[DFT-PBE] (110)-oriented Heusler Ru2FeSn surface, 4.3 Å thick: work function Φ = 4.4 eV
[DFT-PBEsol] (100)-oriented Ge1 Si1 W1 surface (C2/m), 12.0 Å thick: work function Φ = 4.6 eV
[DFT-PBEsol] (100)-oriented As1 Ni1 Rh1 surface (P4/nmm), 12.4 Å thick: work function Φ = 4.9 eV
[DFT-r2SCAN] V2AlC MAX phase (P63/mmc), (10-10) surface, 12.6 Å film: work function Φ = 3.9 eV
[DFT-PBEsol] B2 C1 Te1 (R3m), isolated sheet, layer count 1 (remark: doubtful): work function Φ = 3.1 eV
[DFT-PBEsol] (110)-oriented Co1 Mn2 Ni1 surface (P4/mmm), 6.1 Å thick: work function Φ = 4.7 eV
[DFT-PBE] (010)-oriented N3 Ti2 Zr1 surface (Immm), 6.6 Å thick: work function Φ = 2.7 eV
[DFT-PBE] (10-10)-oriented Li1 Ta1 Zr1 surface (P6_3/mmc), 12.4 Å thick: work function Φ = 3.3 eV
[DFT (LDA)] PtAl, (001) film, about 7 Å thick: work function Φ = 4.8 eV
[DFT (LDA)] MgYGa (P-62m), (10-10) surface, 12.3 Å film: work function Φ = 3.4 eV
[DFT-r2SCAN] (010)-oriented Hf2 N5 Nb1 Ti2 surface (Imm2), 4.4 Å thick: work function Φ = 2.7 eV
[DFT-PBE] (001)-oriented FeB-type TiSi surface, 9.8 Å thick: work function Φ = 4.1 eV
[DFT-PBEsol] IrPtSi2 (Pmn21), (100) surface, 7.1 Å film: work function Φ = 5.0 eV
[vdW-DF2] Ni, film with its surfaces parallel to the (0001) planes, ~10 Å thick, outermost Ni replaced by Co: work function Φ = 5.0 eV
[DFT-PBE] (001)-oriented C1 Si2 surface (Fd-3m), 4.0 Å thick: work function Φ = 4.1 eV
[DFT-PBE] (100)-oriented Ni1 Ru2 Si6 surface (Immm), 3.9 Å thick: work function Φ = 4.7 eV
[DFT-PBEsol] S1 Se1 W1, selenium-site bromine in a sheet, on 1 of 12 sublattice sites (remark: doubtful): work function Φ = 4.2 eV
[PW91] Ni1 Pd1 Si2, film with its surfaces parallel to the (010) planes, roughly 12 angstroms thick, using the ordered phase's crystallographic axes, outermost palladium atoms replaced by platinum: work function Φ = 4.7 eV
[DFT-PBEsol] (11-20)-oriented C1 Ge6 Si1 surface (P3m1), 5.7 Å thick: work function Φ = 4.7 eV
[DFT-PBE] (110)-oriented Ag1 Li2 Sn1 surface (Fm-3m), 9.2 Å thick: work function Φ = 3.6 eV
[DFT-PBEsol] (11-20)-oriented Ga2 Y1 surface (P6/mmm), 6.3 Å thick: work function Φ = 4.2 eV
[r²SCAN+SOC] (010)-oriented Si2 Ta1 Ti1 surface (Pmc2_1), 10.0 Å thick: work function Φ = 4.2 eV
[r²SCAN+SOC] (100)-oriented Hg2 K1 surface (Imma), 10.2 Å thick: work function Φ = 3.0 eV
[DFT-PBE] (001)-oriented Rh1 Ru2 surface (C2/c), 4.2 Å thick: work function Φ = 5.2 eV
[RPBE] B1 Fe1, film with its surfaces parallel to the (001) planes, ~7 Å thick: work function Φ = 4.8 eV
[DFT-PBE] Se3 Zr1 (P2_1/m), isolated sheet, number of layers: 2: work function Φ = 5.2 eV
[DFT-PBEsol] (100)-oriented Rh2 Si2 Th1 surface (I4/mmm), 8.1 Å thick: work function Φ = 4.2 eV
[DFT-PBEsol] (110)-oriented Mo1 W6 surface (C2/m), 4.3 Å thick: work function Φ = 4.7 eV
[DFT-PBEsol] (11-20)-oriented WC-type VN surface, 8.1 Å thick: work function Φ = 4.1 eV; vs experiment: VN (Fm-3m): work function = 3.56 eV
[DFT-r2SCAN] As1 P1, film with its surfaces parallel to the (11-20) planes, ~9 Å thick, outermost As replaced by Si: work function Φ = 5.1 eV
[DFT-PBE] (100)-oriented Mn1 Ta1 surface (Cmmm), 11.1 Å thick: work function Φ = 3.6 eV
[rSCAN] (110)-oriented Co1 Fe2 Pt1 surface (Pmmm), 4.2 Å thick: work function Φ = 4.9 eV